First-principles data

| Compound | Space group | Case | Method | Result |
|---|---|---|---|---|
| Al1 Ru1 Y1 | Pnma | - | r2SCAN meta-GGA | imaginary dielectric function ε2 (interband only) at 0.5 eV 67; imaginary dielectric function ε2 (interband only) at 0.75 eV 46; imaginary dielectric function ε2 (interband only) at 1 eV 45; imaginary dielectric function ε2 (interband only) at 1.25 eV 41; imaginary dielectric function ε2 (interband only) at 1.5 eV 37; imaginary dielectric function ε2 (interband only) at 2 eV 29 |
| ordered Hf0.5Zr0.5N | R-3m | - | r2SCAN meta-GGA | elastic stiffness constant C11 477 GPa; elastic stiffness constant C12 152 GPa; elastic stiffness constant C13 187 GPa; elastic stiffness constant C33 425 GPa; elastic stiffness constant C44 197 GPa; elastic stiffness constant C14 48.2 GPa |
| B2 Cu1 Ir5 Mg2 | P4/mbm | 193Ir Mössbauer spectrum | r2SCAN meta-GGA | mean IS (vs. metallic Ir) -0.32 mm/s |
| Mg4Ni3Rh | R-3m | - | r2SCAN meta-GGA | real part of the dielectric constant at a wavelength of 633 nm -11; imaginary part of the dielectric function at 633 nm 13 |
| Mg2 O8 Te1 U1 | Cmmm | - | r2SCAN meta-GGA | electron effective mass mn* (density of states) 19 m_e; effective density of states at the conduction band edge at 300 K 2e+21 cm^-3; E_CB2 − E_CB1 0.15 eV; hole effective mass mh* 2.2 m_e; m*_DOS,h 2.4 m_e; Nv at 300 K 9.1e+19 cm^-3 |
| Be2 K2 O5 Rb4 | C2/m | - | r2SCAN + spin-orbit coupling | bandgap (r2SCAN, SOC included) 2.75 eV |
| Cs2 Mg5 Sn3 | I4/mmm | - | r2SCAN meta-GGA | mean atoms-in-molecules (AIM) basin volume for Cs 43.6 Å^3; mean atoms-in-molecules (AIM) basin volume for Mg 8.8 Å^3; mean atoms-in-molecules (AIM) basin volume for Sn 61.3 Å^3 |
| Ag2 Br8 Ca3 | C2/m | - | r2SCAN+rVV10 | effective electron mass in the b direction 0.34 m_e; electron effective mass along a direction 4° from [10−1] 0.59 m_e; electron effective mass me* at 27° from the (001) normal 0.68 m_e |